- thermal ALD of Ni on Ni(111) from Ni(iPr-dad)2, then O2, doses: 10 Pa for 2 s then 100 Pa for 10 s, with 5 s purges, iPr-dad: 1,4-diisopropyl-1,4-diazabutadiene: a mean-field microkinetic model on r2SCAN+rVV10//rev-vdW-DF2 (worse than guessing on published processes) (remark: this model missed its lab check; the growth of metal is probably false, as such processes give oxides; the model has no sink for the precursor's carbon, so any that stays limits growth; no sign that the precursor is stable; saturation is unsure, as dense layers rebuild the surface) top of the ALD temperature window over a 50 to 400 °C sweep 400 °C